Computed values

formula & symmetry & system & experiment & functional & lattice parameter c [Å] & volumetric mass density [g/cm^3] & mean NN distance [Å] & minimum first-shell coordination distance d_min of Hf [Å] & largest Hf–ligand distance in the first coordination shell [Å] & average transverse strain [%] \\
\hline
rutile HfO2 & P4_2/mnm & +2.4% uniaxial strain along [100] & unstrained HfO2 (phase not stated): density 10.2 g/cm³ & PBEsol & 3.189 & 9.397 & 2.078 & 2.078 & 2.084 & -0.927 \\